Simulation summary

Calculations on AuGa2Ti [P4/mmm] with MS-PBEl yield a volume of 16 Å³ per atom.
With LDA, we obtain for Al2CS [P-4m2] ([001]–[110] shear strain: +2.25%) a strain energy per atom of 2.006 meV atom⁻¹ and a shearing stress (τ) of 1.906 GPa.
With GGA-PBEsol, we obtain for CoNiS2 [R-3m] a lowest ω_opt(Γ) (< 0 if imaginary) of 110.1 cm⁻¹.
Calculations on AsGa2InP2 [I-4m2] (pressure: 3 GPa) with PBEsol on HSE06 bands + SOC yield a directionally averaged electron mobility at 300 K of 2410 cm² V⁻¹ s⁻¹, a μ_n (⊥ c, T = 300 K) of 2586 cm² V⁻¹ s⁻¹, a c-axis component of the electron mobility tensor at 300 K of 2058 cm² V⁻¹ s⁻¹, a directionally averaged hole mobility at 300 K of 401.6 cm² V⁻¹ s⁻¹, a basal-plane hole mobility at 300 K of 441.3 cm² V⁻¹ s⁻¹ and a μ_h,c (300 K) of 322.1 cm² V⁻¹ s⁻¹.
Calculations on I5LiNaRb3 [Imm2] with HSE06 yield a calculated band gap of 4.4 eV.
Calculations on BCRu4Sc2Si2 [Amm2] with HSE06 (remark: without LO-TO splitting) yield a highest optical phonon frequency at Γ of 635 cm⁻¹.
With GGA-PBEsol, we obtain for CGe4Si5 [R3m] a heat of formation of 0.2 eV per atom.
Calculations on MgO4SiZn [Cmc2_1] with OFR2 yield a volume of 9 Å³ per atom.
With vdW-DF3-opt2, we obtain for ordered AlP0.75Sb0.25 [Amm2] (uniaxial strain ∥ [100]: +2%) a volume of 23 Å³ per atom.
With GGA-PBEsol, we obtain for CdZn2STe2 [I-4m2] a lowest ω_opt(Γ) (< 0 if imaginary) of 37.25 cm⁻¹.
Calculations on CdSO4 [Pmn21] (on the lattice of MgSO4) with DD-r2SCANH yield a calculated direct gap E_g,dir of 7.973 eV.
Calculations on BaP2Pd [Cmcm] with GGA-PBEsol yield a heat of formation of -0.9 eV per atom.
Calculations on HfO6Pb2Sn [R3] with r²SCAN (remark: doubtful: two programs disagree under PBEsol) yield a unit-cell edge length c of 20.25 Å.
With LAK, we obtain for RbLiSeO4 [F-43m] a heat of formation of -1.6 eV per atom.
Calculations on C3Ti2V [Immm] with GGA-PBEsol yield a volume of 9 Å³ per atom.
With r²SCAN, we obtain for beta-YDS (+1% (001) biaxial strain) an ε_s of 9.